Simulation summary

FO₄SeY (C2/m) by r2SCAN + spin-orbit coupling → valence-band spin splitting 0.00 meV, valence-band spin-splitting strength αv 0.00 eV Å, conduction-band spin splitting 0.00 meV, spin-splitting parameter α of the conduction band 0.00 eV Å
Fr2KScF6 (Fm-3m) by r2SCAN + spin-orbit coupling → valence-band spin splitting 0.00 meV, valence-band spin-splitting strength αv 0.00 eV Å, conduction-band spin splitting 0.00 meV, spin-splitting parameter α of the conduction band 0.00 eV Å
ordered Cs₀.₅K₀.₅ReO₄ (R3̄m) by r2SCAN + spin-orbit coupling → valence-band spin splitting 0.00 meV, valence-band spin-splitting strength αv 0.00 eV Å, conduction-band spin splitting 0.00 meV, spin-splitting parameter α of the conduction band 0.00 eV Å
Ag₅Ba₂LaO₆ (C2/m) by r2SCAN + spin-orbit coupling → valence-band spin splitting 0.00 meV, valence-band spin-splitting strength αv 0.00 eV Å, conduction-band spin splitting 0.00 meV, spin-splitting parameter α of the conduction band 0.00 eV Å